Computed values

## Mo(cyclo[C(CHCH3)CHCHCHCHCH])(PhEt) adsorbed on Mo(110) precovered with 9.1 O per nm², 1.75 nm² cell, PhEt: ethylbenzene
optB88-vdW//rev-vdW-DF2 results
remark: the same calculation in rev-vdW-DF2 missed its lab check on clean surfaces; it binds differently on the clean surface
change in adsorbate binding energy from the clean surface (positive = weakened, negative = strengthened): 1.82 eV

## NH2 adsorbed on Rh(111) precovered with 1.3 acac per nm², 1.57 nm² cell, acac: acetylacetonate
optB88-vdW//rev-vdW-DF2 results
remark: the same calculation in rev-vdW-DF2 missed its lab check on clean surfaces; the clean surface's cell may differ in width
change in adsorbate binding energy from the clean surface (positive = weakened, negative = strengthened): -0.03 eV

## H2 adsorbed on Ru(10-15) precovered with 8.9 O per nm², 1.35 nm² cell
RPBE//rev-vdW-DF2 results
remark: the same calculation in rev-vdW-DF2 missed its lab check on clean surfaces; it may split as it lands; the search may have missed a lower arrangement of the layer
change in adsorbate binding energy from the clean surface (positive = weakened, negative = strengthened): 0.48 eV

## CH2 adsorbed on Ir(111) precovered with 7.8 CH per nm², 1.03 nm² cell
rev-vdW-DF2 results
remark: this method missed its lab check on clean surfaces; an adsorbed state may be short-lived
change in adsorbate binding energy from the clean surface (positive = weakened, negative = strengthened): 0.30 eV

## Cu(acac)2 adsorbed on Al-terminated θ-CuAl2(001) precovered with 10.9 O per nm², 1.83 nm² cell, acac: acetylacetonate
RPBE//rev-vdW-DF2 results
remark: the same calculation in rev-vdW-DF2 missed its lab check on clean surfaces; the surface itself rearranges; the layer rearranges into a lower form than its reference; an adsorbed state may be short-lived; it may split as it lands; a bond is so stretched that an adsorbate may be little more than its pieces; it binds differently on the clean surface
change in adsorbate binding energy from the clean surface (positive = weakened, negative = strengthened): 0.32 eV

## atomic Al adsorbed on Al/Ni-terminated NiAl(110) precovered with 12.2 Al per nm², 1.64 nm² cell
rev-vdW-DF2 results
remark: this method missed its lab check on clean surfaces; the surface itself rearranges; the clean surface's cell may differ in width
change in adsorbate binding energy from the clean surface (positive = weakened, negative = strengthened): -0.47 eV